Simulation summary

Formula; Space group; System; Functional; Result
Ca₂Pt₂Sb (calcium platinum antimonide); Immm; (112) facet, sites: 2; the study of adsorption in the RPA (on RPBE's orbitals and structures); energy of on-top H relative to its most favourable other adsorption site in the random phase approximation 0.19 eV
intermetallic MgPd₆Pb(101) surface; P4/mmm; -; the study of adsorption in the RPA (on RPBE's orbitals and structures); energy of on-top H relative to its most favourable other adsorption site in the random phase approximation 0.57 eV
MgPt₅As (magnesium platinum arsenide); P4/mmm; (001) facet; the study of adsorption in the RPA (on RPBE's orbitals and structures); energy of on-top H relative to its most favourable other adsorption site in the random phase approximation 0.50 eV
Pt₅ZnAs (platinum zinc arsenide); P4/mmm; (001) facet; the study of adsorption in the RPA (on RPBE's orbitals and structures); energy of on-top H relative to its most favourable other adsorption site in the random phase approximation 0.52 eV
intermetallic RhZn(110) surface; Pm3̄m; sites: 2; the study of adsorption in the RPA (on RPBE's orbitals and structures); "energy of on-top H relative to its most favourable other adsorption site in the random phase approximation 0.41 eV; E_top − E_other for CO (RPA, most favorable other site) -0.31 eV"
intermetallic Pd₄AuCd₃(001) surface; Pmmm; -; the study of adsorption in the RPA (on RPBE's orbitals and structures); energy of on-top H relative to its most favourable other adsorption site in the random phase approximation 0.23 eV